Compound  Symmetry  System  Theory  Remark  Result
cubic InP (indium(III) phosphide)  F-43m  1/2[1-10](111) slip, shuffle-type slip, 10×10²⁰ h⁺/cm³ of free carriers  LDA on r2SCAN geometries  not checked against measurements  unstable SFE with out-of-plane relaxation only 899 mJ/m²
cubic Ge (germanium)  Fd-3m  1/2[1-10](111) slip, shuffle-set slip, 10×10²⁰ conduction electrons per cubic centimeter  r2SCAN  not checked against measurements  unstable SFE with out-of-plane relaxation only 1171 mJ/m²; u_max/u_slip on the γ-line, with relaxation only perpendicular to the slip plane 0.5; theoretical shear strength from the maximum slope of the γ-surface slip path, with relaxation only perpendicular to the slip plane 9.39 GPa
cubic Si (elemental silicon)  Fd-3m  1/2[1-10](111) slip, shuffle set, 2% biaxial compressive strain in the slip plane  HSE06 on r2SCAN geometries  not checked against measurements  unstable SFE with both in-plane and out-of-plane relaxation 1754 mJ/m²
cubic NiAl (nickel monoaluminide)  Pm-3m  [001](110) slip, 3% out-of-plane compression, with work against the resulting constant stress counted in the energy  PBEsol on r2SCAN geometries  not checked against measurements  unstable SFE with out-of-plane relaxation only 1691 mJ/m²
NiSi2  Fm-3m  slip by 1/2[1-10] on (111), between atomic planes 1.52 Å apart, under 2% compressive biaxial strain in the plane  PBEsol on r2SCAN geometries  not checked against measurements  unstable SFE with out-of-plane relaxation only 1039 mJ/m²
cubic SiC (carborundum)  F-43m  1/2[1-10](111) slip, shuffle-set slip, ε_zz = −3% (z along the slip-plane normal), with the work term for the corresponding constant stress  LDA on r2SCAN geometries  not checked against measurements  unstable SFE with both in-plane and out-of-plane relaxation 3444 mJ/m²
cubic ZnS (zinc(II) sulfide)  F-43m  1/6[11-2](111) slip, glide set, p-type, free carriers 10×10²⁰ /cm³  PBEsol on r2SCAN geometries  not checked against measurements  unstable SFE with out-of-plane relaxation only 738 mJ/m²; generalized stacking fault energy (GSFE) at the end of the slip path, relaxed only normal to the fault plane 14.1 mJ/m²
cubic BN (boron nitride)  F-43m  1/2[1-10](111) slip, on the shuffle plane, slip plane stretched equibiaxially by 2%  HSE06 on r2SCAN geometries  not checked against measurements  unstable SFE with both in-plane and out-of-plane relaxation 7299 mJ/m²